## Pt₇Cu [Fm-3m], Co on the Pt site (next to 12 Pt), site fraction 1/28
DFT-HSE06 results
remark: doubtful
cell spin magnetic moment: 8.138 μB